First-principles data

WMoGe2Si2 in Amm2 by r2SCAN+SOC => density of states within about 0.2 eV of the Fermi level 0.096 states/eV per atom
TaRuCu₂(100) in #139, 5.4 Å slab by N12 => density of states within about 0.2 eV of the Fermi level 0.921 states/eV per atom
MgMnGe, (100) film, thickness ≈ 8 Å, In substituted for the outermost Mg by DFT-PBEsol => density of states within about 0.2 eV of the Fermi level 0.628 states/eV per atom, spin polarisation near the Fermi level -1.40 %, largest spin moment on one atom 2.800 μB
BaGaSbF(100) in #129, 7.2 Å slab by TM (remark: doubtful) => density of states within about 0.2 eV of the Fermi level 0.251 states/eV per atom
Zr₄NS, (110) film, thickness ≈ 8 Å, indexed as {100} in the underlying tetragonal cell, Se substituted for the outermost S by hybrid DFT (HSE06) => density of states within about 0.2 eV of the Fermi level 0.700 states/eV per atom
Ag₅Cu₂(112̄0) in #166, 5.6 Å slab by DFT-PBEsol => density of states within about 0.2 eV of the Fermi level 0.328 states/eV per atom
ScIrGa₂(110) in #63, 11.5 Å slab by rMS-RPBEl => density of states within about 0.2 eV of the Fermi level 0.486 states/eV per atom
MgTbNi in #63 by optPBE-vdW => density of states within about 0.2 eV of the Fermi level 2.760 states/eV per atom, spin polarisation near the Fermi level -75.30 %, largest spin moment on one atom 5.740 μB
alpha-titanous chloride, sheet, layer count 1 by DFT (LDA) => density of states within about 0.2 eV of the Fermi level 0.674 states/eV per atom, spin polarisation near the Fermi level 99.01 %, largest spin moment on one atom 0.900 μB
Se (elemental selenium) in #63, (010) surface, 7.8 Å slab by HSEsol (remark: doubtful) => density of states within about 0.2 eV of the Fermi level 0.379 states/eV per atom
LaCuAuGe₂(100) in #119, 6.4 Å slab by r2SCAN+rVV10+SOC => density of states within about 0.2 eV of the Fermi level 0.518 states/eV per atom
SrAgIn₂Sn(100) in #107, 6.9 Å slab by DFT (r2SCAN) => density of states within about 0.2 eV of the Fermi level 0.376 states/eV per atom
Ti₃TaCoAl₅ in #99 by DFT (r2SCAN) => density of states within about 0.2 eV of the Fermi level 0.661 states/eV per atom
CaScZnGa in F-43m, (110) surface, 9.7 Å film by r2SCAN+SOC => density of states within about 0.2 eV of the Fermi level 0.611 states/eV per atom
Co₂AgAl₄ in #160 by WC => density of states within about 0.2 eV of the Fermi level 0.657 states/eV per atom, spin polarisation near the Fermi level -33.10 %, largest spin moment on one atom 0.944 μB
TaIrRh(101̄0) in #194, 11.4 Å slab by hybrid DFT (HSE06) => density of states within about 0.2 eV of the Fermi level 0.468 states/eV per atom
ZrPt6Zn5 in Cmmm, (010) surface, 6.0 Å film by DFT (r2SCAN) => density of states within about 0.2 eV of the Fermi level 0.521 states/eV per atom
Ti₆CN₃(001) in #11, 8.3 Å slab by DFT (r2SCAN) => density of states within about 0.2 eV of the Fermi level 0.610 states/eV per atom
IrRhZn₄Si₂(112̄0) in #187, 10.1 Å slab by hybrid DFT (HSE06) => density of states within about 0.2 eV of the Fermi level 0.229 states/eV per atom
ScAu₂AgGa₂(112̄0) in #164, 8.9 Å slab by hybrid DFT (HSE06) => density of states within about 0.2 eV of the Fermi level 0.404 states/eV per atom
CaPtGa(112̄0) in #187, 6.4 Å slab by r2SCAN+SOC => density of states within about 0.2 eV of the Fermi level 0.572 states/eV per atom
Sr₂PtZn in #11 by DFT-PBEsol => density of states within about 0.2 eV of the Fermi level 0.535 states/eV per atom, shear modulus (Hill average) 18.69 GPa, Young's modulus (Hill average) 48.26 GPa, Poisson's ratio (Hill average) 0.291, longitudinal speed of sound in a polycrystal 3.107 km/s, transverse speed of sound in a polycrystal 1.687 km/s
Mn₃Cu₄Ge₂, (10-10) film, ~12 Å thick, indexed on the ordered crystal's axes, outermost Cu replaced by Au by DFT (r2SCAN) => density of states within about 0.2 eV of the Fermi level 0.395 states/eV per atom, spin polarisation near the Fermi level -23.56 %, largest spin moment on one atom 3.866 μB
La₂Sc₂BiSb(100) in #107, 9.0 Å slab by vdW-DF3-opt2 => density of states within about 0.2 eV of the Fermi level 1.634 states/eV per atom
Pt₅Ag(100) in #65, 7.9 Å slab by vdW-DF-C09 => density of states within about 0.2 eV of the Fermi level 1.373 states/eV per atom
Mg₆MnGa₂, (10-10) film, ca. 14 Å thick, in the ordered crystal's own setting by hybrid DFT (HSE06) (remark: not the ground state) => density of states within about 0.2 eV of the Fermi level 0.408 states/eV per atom, spin polarisation near the Fermi level -3.82 %, largest spin moment on one atom 4.356 μB
TiPtAu in #129 by AM05 => density of states within about 0.2 eV of the Fermi level 0.428 states/eV per atom
In4GaTe5 in Immm, (100) surface, 8.6 Å film by hybrid DFT (HSE06) => density of states within about 0.2 eV of the Fermi level 0.288 states/eV per atom
V2Al3 in P4132, (110) surface, 9.4 Å film by MVS => density of states within about 0.2 eV of the Fermi level 0.617 states/eV per atom
ScNi₂Cu₄(101) in #139, 3.7 Å slab by DFT (r2SCAN) => density of states within about 0.2 eV of the Fermi level 0.555 states/eV per atom
Rh₈Cu(110) in #139, 11.3 Å slab by DFT (r2SCAN) => density of states within about 0.2 eV of the Fermi level 1.603 states/eV per atom
YNiAu(001) in #14, 3.4 Å slab by DFT (r2SCAN) => density of states within about 0.2 eV of the Fermi level 0.583 states/eV per atom